Formula; Space group; Method; Remark; Highest Γ-point phonon frequency [1/cm]
ordered In0.8Al0.2N; #44; GFN1-xTB (tight binding); without LO-TO splitting; 480